Computed values

Q: What does GGA-PBEsol give for the (001) surface of GaCl₂ (digallium tetrachloride) (Pnna) (9.5 Å thick film)?
A: The electron affinity is 3.3 eV.

Q: What does GGA-PBE give for an atomically thin sheet of PbCl₂ (plumbous chloride)?
A: The electron affinity is 4.3 eV.

Q: What does GGA-PBEsol give for the (112̄0) surface of CuPt-ordered InP₀.₅As₀.₅ (10.6 Å thick film)?
A: The electron affinity is 4.1 eV.

Q: What does HSE give for a sheet of 2H-WSSe (P63mc) (3 layers) (remark: doubtful)?
A: The electron affinity is 3.2 eV.